First-principles data

IrCu3Al5 (010) (No. 44), t_film = 6.5 Å / DFT-PBEsol / work function φ 4.61 eV
In4TeSeS2 (No. 6), two-dimensional (2D) nanosheet, 1-layer-thick film / r2SCAN+D3(BJ) / calculated direct gap Eg,dir 1.623 eV
PbSnO2 (No. 99) / rev-vdW-DF2 / calculated electronic band gap 0.74 eV
AuCuSn8 (010) (No. 21), t_film = 5.9 Å / PBE+rVV10L / work function φ 3.77 eV